{"formula": "a free-standing (001) film of 8 cation layers cut from polar orthorhombic (Pca21) Hf0.5Zr0.5O2", "case": "polar axis c, Hf and Zr in alternate planes, with 1 × (F⁻ added on the positive face and O replaced by F on the negative face) per 26 Å² cell", "xc": "r2SCAN+rVV10", "remark": "not checked against measurements", "d_1,2 (cation layers numbered from the P+ surface) [Å]": 2.393, "d_2,3 (cation layers numbered from the P+ surface) [Å]": 2.511, "d_3,4 (cation layers numbered from the P+ surface) [Å]": 2.517, "d_4,5 (cation layers numbered from the P+ surface) [Å]": 2.527, "d_5,6 (cation layers numbered from the P+ surface) [Å]": 2.524, "d_6,7 (cation layers numbered from the P+ surface) [Å]": 2.543}
{"formula": "second transition state in the aqueous cleavage of the Ge-O bond of Ge(OH)3-OSiH3 (a cluster model of SiGe's oxide) by F⁻", "case": "3 further explicit waters, etchant at 1 mol/L, associative path; at this point: Ge-O breaks", "xc": "ωB97M-V/SMD//B3LYP-D4", "WBI(Ge–O_leaving)": 0.09, "charge of the central Ge in Knizia's intrinsic atomic orbital scheme [e]": 1.80, "intrinsic atomic orbital (IAO) charge of the departing oxygen [e]": -1.04}
{"formula": "a-Si3N4 with an areal density of 4.3 per nm² for NH2 and 4.3 per nm² for NH", "case": "butylamine adsorbed, simulation cell cross-section 1.16 nm²", "xc": "HSE06-D3(BJ)//r2SCAN+rVV10", "remark": "not checked against measurements; one patch of a glass that a learned potential made; the slab has a lower form", "ΔE_ads for the molecularly adsorbed state (negative = stable) [eV]": -0.92}
{"formula": "the gas-phase dissociative electron attachment e⁻ + Co(SiH3)(CO)2 → Co(SiH3)(CO)⁻ + CO", "xc": "CCSD(T)//ωB97X-D3(BJ)", "remark": "not checked against measurements; a ground state's spin is unsure", "thermodynamic energy threshold E_thr at 0 K [eV]": -0.79}
{"formula": "cubic Y2O3", "sg": "Ia-3", "case": "yttrium–oxygen divacancy, q = -1, 6-fold coordinated Y site, host Y–O bond lengths 2.25–2.33 Å", "xc": "r2SCAN", "remark": "such values missed their lab check, which had only other elements", "Y 3d initial-state CLS (binding-energy scale, perfect-crystal reference) of one atom at a distance of 2.9 Å from the defect centre [eV]": -0.17, "Y 3d initial-state CLS (binding-energy scale, perfect-crystal reference) of one atom at a distance of 3.2 Å from the defect centre [eV]": 0.16, "Y 3d initial-state CLS (binding-energy scale, perfect-crystal reference) of one atom at a distance of 3.3 Å from the defect centre [eV]": 0.20, "Y 3d initial-state CLS (binding-energy scale, perfect-crystal reference) of one atom at a distance of 3.7 Å from the defect centre [eV]": -0.54, "Y 3d initial-state CLS (binding-energy scale, perfect-crystal reference) of one atom at a distance of 3.8 Å from the defect centre [eV]": -0.45, "Y 3d initial-state CLS (binding-energy scale, perfect-crystal reference) of one atom at a distance of 4.2 Å from the defect centre [eV]": -0.53}
{"formula": "the reaction SiHCl3* → SiCl3* + H* on Ru/Si-terminated CsCl-type RuSi(110)", "xc": "RPBE//rev-vdW-DF2", "remark": "not checked against measurements", "surface reaction energy ΔE, each adsorbate in its own cell [eV]": -1.13}
{"formula": "surface decomposition of SiH3F* to SiH2F* + H* on the Si termination of CoSi2(111)", "xc": "r2SCAN+rVV10//rev-vdW-DF2", "remark": "the same calculation in rev-vdW-DF2 missed its lab check", "activation energy from the adsorbed reactant [eV]": 0.29, "apparent activation barrier, referenced to the gas-phase reactant [eV]": 0.03}
{"formula": "gas-phase dissociation HfBr(NMe2)⁻ → Hf(NMe2) + Br⁻", "xc": "ωB97M-V//ωB97X-D3(BJ)", "remark": "not checked against measurements", "0 K dissociation energy [eV]": 1.87}
{"formula": "Ag2 Ge2 Sr1", "sg": "I4/mmm", "case": "(101) surface orientation, in-plane transport direction orthogonal to [010], no grain boundaries, purely diffuse surface scattering", "xc": "r2SCAN + a Boltzmann size-effect model", "remark": "not checked against measurements; its bulk resistivity comes from a calculation that missed its lab check", "film resistivity ρ at t = 5 nm, T = 295 K [uOhm cm]": 21.2, "film resistivity ρ at t = 10 nm, T = 295 K [uOhm cm]": 15.9, "film resistivity ρ at t = 20 nm, T = 295 K [uOhm cm]": 13.0}
{"formula": "Au", "case": "Cu-vacancy complex, lowest-energy structure on the migration pathway", "xc": "RPBE", "remark": "a rival form or path lies close; the same calculation in PBEsol missed its lab check", "Ω_rel [Å3]": -13.0}
{"formula": "near-interface O vacancy in HfO2/Si(001)", "case": "4.2 Å deep in a-HfO2 on the lower Si(001) face, interface 2, 3 Hf neighbours", "xc": "HSE06", "remark": "one site in one model; one charge is only metastable; the defect moves or rebonds away from this site; not converged with the cell's size; a lower structure may be missing; this method missed its lab check", "+2/0 CTL referenced to the VBM of amorphous HfO2 [eV]": 4.32, "thermodynamic transition level (+2/0), energy below the conduction band minimum of amorphous HfO2 [eV]": 1.23}
{"formula": "Ta3N5", "sg": "Cmcm", "case": "Br on N's site, on the 8f site with 3 Ta neighbours at a mean 2.01 Å", "xc": "DD-RSH-CAM", "distance between Br and its nearest neighbor Ta in the +2 charge state [Å]": 2.54, "Br displacement from the ideal lattice site, charge state +2 [Å]": 1.10}
{"formula": "low-density a-InGaZnO4 (ρ = 5.53 g/cm³)", "case": "O atom (neighbours Ga at 1.87 Å (which has 4 O), Ga at 2.04 Å (4 O), In at 2.16 Å (4 O); 1.81 Å from the defect) at an O vacancy (charge +2; the missing O was bonded to 3 In and 1 Ga; nearest metals Ga at 2.1 Å, In at 2.3 Å, In at 2.6 Å, In at 2.6 Å and Ga at 3.3 Å), broadened by 1 eV, energy scale aligned to the experimental peak of ZnO", "xc": "r2SCAN with half a core hole", "remark": "not checked against measurements; a learned potential made the glass; includes a lasting rearrangement of the glass", "O K-edge σ_abs at peak 1 of 3 [Mb]": 1.44, "O K-edge absorption cross section at the 2nd of 3 peaks [Mb]": 0.99, "O K-edge XANES intensity at the top of peak 3 of 3 (as a cross section) [Mb]": 0.55}
{"formula": "clean (111) surface of germanium in its 2×2 adatom reconstruction", "case": "reaction Si2H6(g) → SiH3* + SiH3* (dissociative adsorption; SiH3 goes to the Ge adatom and SiH3 to the Ge rest atom) at an adatom and the nearest rest atom (bare Ge and bare Ge), periodic surface cell, 1.66 nm²", "xc": "rev-vdW-DF2//r2SCAN+rVV10", "remark": "r2SCAN+rVV10 missed its lab check on barriers", "E_a from the adsorbed state [eV]": 0.90, "relative energy of the transition state (zero = separated reactants) [eV]": 0.55, "E_a,rev [eV]": 1.52, "ΔE‡_overall, largest rise from any state to a subsequent one [eV]": 0.90}
{"formula": "Be-doped AlN in the planar-constrained layered hexagonal phase (12.5% cation substitution, compensating vacancies at 4.17% of N sites)", "case": "stress-free, Al42Be6N46 SQS supercell, one configuration", "xc": "r2SCAN+rVV10", "volume/cation [Å3]": 19.06, "axial ratio c/a": 1.256}
{"formula": "Al2 Cu1", "sg": "I4/mcm", "case": "Ru at the Cu position, rich conditions defined by equilibrium with the elemental solids or by vacancy formation energies falling to zero, other intermetallic or compound phases disregarded", "xc": "r2SCAN", "remark": "not checked against measurements", "solution energy of Ru under Cu-rich conditions, relative to bulk Ru [eV]": -0.89, "solution energy of Ru under Al-rich conditions, relative to bulk Ru [eV]": -1.37}
{"formula": "B at the symmetric tilt GB in hcp Ru with boundary plane (10-11) and tilt axis [1-210]", "case": "solute coverage of 1.52 nm⁻²", "xc": "PBEsol", "remark": "the same calculation in r2SCAN missed its lab check", "ΔE_seg of the lowest-energy segregation site vs. the most stable bulk Ru site (negative = favourable) [eV]": -0.54}
{"formula": "an isolated pair of neutral La and W atoms", "case": "lowest electronic state found, classical scattering by the repulsive part of the potential, W striking La at rest, by laboratory energy", "xc": "scalar-relativistic r2SCAN", "remark": "not checked against measurements", "nuclear stopping cross-section S_n(E) at E = 232 eV [eV Å²]": 624, "nuclear stopping cross-section S_n(E) at E = 697 eV [eV Å²]": 1260, "nuclear stopping cross-section S_n(E) at E = 2323 eV [eV Å²]": 2470, "nuclear stopping cross-section S_n(E) at E = 6970 eV [eV Å²]": 4190}
{"formula": "Cl interstitial in an amorphous Ga-Zn mixed oxide (Ga:Zn = 1:5 by moles of metal)", "case": "charge -1, as a chloride ion, with Cl bonded to Zn at 2.37 Å, Zn at 2.41 Å, Zn at 2.81 Å", "xc": "r2SCAN", "remark": "a learned potential made the glass", "wavenumber of the highest harmonic normal mode of the defect in a frozen host [cm⁻¹]": 246, "Bader effective charge of that Cl [e]": -0.67}
{"formula": "alpha-quartz SiO2", "sg": "P3221", "case": "Ag on Si's site, charge -2, spin 1/2, about C2 symmetry, nucleus: O with 1 Si at 1.56 Å and 1 Ag at 1.99 Å, 1.99 Å from the atom with the most spin, mean of 2 alike", "xc": "HSE06", "¹⁷O isotropic hyperfine coupling constant [MHz]": -38.5, "b(¹⁷O) in A∥ = a + 2b [MHz]": -18.0, "spin density integrated over the atom's Voronoi cell [electrons]": 0.107, "s-projected spin magnetization within the atom's PAW sphere [electrons]": 0.005, "local p-channel spin population (PAW-sphere projection) [electrons]": 0.087}
{"formula": "gaseous SiF(OMe)2", "case": "name: fluorodimethoxosilicon", "xc": "binary-encounter-Bethe (BEB) theory on Hartree-Fock orbitals with an ωB97M-V threshold", "remark": "not checked against measurements", "total electron impact ionisation cross-section at 70 eV [Å²]": 11.2, "total electron impact ionisation cross-section at 100 eV [Å²]": 11.4, "total electron impact ionisation cross-section at 200 eV [Å²]": 9.65, "total electron impact ionisation cross-section at 500 eV [Å²]": 5.95, "total electron impact ionisation cross-section at 1000 eV [Å²]": 3.68}
{"formula": "3 ML film of WSe2 with layer sequence (AbA)(BcB)(CaC)", "case": "stacking written from the bottom layer up, anion sites capitalized, field-effect doping with two symmetric gates, 300 K electronic temperature, no relaxation upon doping, top vacuum referenced to bottom vacuum, both extrapolated to the midpoint between the two surface atomic planes", "xc": "rev-vdW-DF2 with spin-orbit coupling", "remark": "the same calculation in r2SCAN+rVV10 missed its lab check", "electrostatic potential step Δφ at a 2D hole density of 3×10¹³ cm⁻² [mV]": -20.5, "electrostatic potential step Δφ at a 2D hole density of 1×10¹³ cm⁻² [mV]": -46.7, "electrostatic potential step Δφ at a 2D hole density of 0.3×10¹³ cm⁻² [mV]": -79.3, "potential step at zero carrier density [mV]": -105.9, "electrostatic potential difference across the stack at an electron concentration of 0.3×10¹³ cm⁻² [mV]": -94.8, "electrostatic potential difference across the stack at an electron concentration of 1×10¹³ cm⁻² [mV]": -72.4}
{"formula": "O-covered TiN(111) (1 ML O in the sites the next N layer would occupy), 1/3 of the O carrying H", "case": "reaction O-H* + MoO2Cl2 → O-MoO2Cl* + HCl, at a gas pressure of 10 Pa, in a 0.93 nm² simulation cell", "xc": "transition-state theory on rev-vdW-DF2//r2SCAN+rVV10", "remark": "not checked against measurements", "k_B T² d ln k_des/dT for the gaseous product at 250 °C [eV]": 0.40, "250 °C desorption rate constant of the gaseous product, as log10(k/s⁻¹)": 11.3}
{"formula": "As1 Ge1 Se1", "sg": "Pnna", "case": "interstitial C", "xc": "G0W0 from r2SCAN + r2SCAN+rVV10 relaxation energies", "remark": "a lower state may be missing; a charge may not be stable; not converged with the cell's size; not checked against measurements", "charge-state transition level (0/1-) referenced to the VBM [eV]": 1.89}
{"formula": "missing O atom near the interface of amorphous HfO2 with amorphous InGaZnO4", "case": "at a depth of 4.3 Å in amorphous HfO2 from interface 1, 3-fold coordinated by Hf, E_F = E_VBM of a-InGaZnO4, relative to molecular O2", "xc": "HISS", "remark": "one site in one model; a charge may be bound only by the small cell; not checked against measurements", "ΔH_f (q = 0) [eV]": 6.61}
{"formula": "gaseous RhI3", "case": "name: rhodium triiodide", "xc": "PBE0-D3(BJ)//ωB97X-D3(BJ)", "remark": "not checked against measurements; a ground state's spin is unsure; not a one-electron transition, so may not be a spectrum's first strong band; probably a little low, as the bonds to iodine come out too short", "anion VDE [eV]": 4.10}
{"formula": "a-InGaO (In:Ga = 3:1)", "case": "In atom (bonded to 6 O at 2.11 to 2.53 Å), quenched structure 4, no defects", "xc": "HSE06 on r2SCAN geometries", "remark": "such values missed their lab check, which had only other elements; a learned potential made the glass", "C_Q (e²qQ/h) of ¹¹⁵In [MHz]": 257}
{"formula": "gaseous Ta(NH2)", "case": "name: amidotantalum", "xc": "CCSD(T)//ωB97X-D3(BJ)", "remark": "not checked against measurements; a ground state's spin is unsure", "adiabatic ionisation potential (AIP) [eV]": 7.00}
{"formula": "surface obtained by adding 6.8 HCl units per nm² to clean Si(100) with p(2×2) dimer buckling", "case": "recoil ejection of SiCl3 from the surface, SiCl3 group with 1 Si–Si back-bond and its Si at 1.03 Å below the outermost atom, launched as a whole with 4.343 eV along the outward normal, 1.18 nm² surface cell, T = 0 K, single trajectory", "xc": "r2SCAN molecular dynamics", "potential energy gain after 22.79 fs [eV]": 0.55, "potential energy gain after 44.79 fs [eV]": 1.28, "potential energy gain after 73.39 fs [eV]": 2.28, "potential energy gain after 112.99 fs [eV]": 3.30, "potential energy gain after 200.99 fs [eV]": 3.13}
{"formula": "gas-phase dissociative electron attachment e⁻ + Si(vinyl)F2 → Si(vinyl)F + F⁻", "xc": "r2SCAN-D4//ωB97X-D3(BJ)", "remark": "not checked against measurements", "thermodynamic energy threshold E_thr at 0 K [eV]": 2.03}
{"formula": "L12 ScPd3", "sg": "Pm-3m", "xc": "r2SCAN + Boltzmann transport", "remark": "this method missed its lab check", "phonon-limited electrical resistivity at 295 K [uOhm cm]": 11.1, "phonon-limited electrical resistivity at 373 K [uOhm cm]": 14.0, "phonon-limited electrical resistivity at 673 K [uOhm cm]": 23.4}
{"formula": "H2O(ads) → OH(ads) + H(ads) on CoSi(100) with mixed Co/Si termination", "xc": "rev-vdW-DF2", "remark": "not checked against measurements", "surface reaction energy ΔE, each adsorbate in its own cell [eV]": -0.40}